Calculated properties

* wurtzite GaN [P6₃mc], phosphorus incorporated on the nitrogen sublattice paired with a nitrogen vacancy (P_N–V_N), charge 0, spin 1/2, about Cs symmetry, nucleus: Ga with 2 N at 1.96 Å, 1 P at 2.26 Å and 1 Ga at 2.65 Å, 3.15 Å from the atom with the most spin: PBEsol on HSE06 geometries quadrupole coupling eQVzz/h of ⁶⁹Ga 14.8 MHz, net spin on the atom (in its Voronoi cell) 0.132 electrons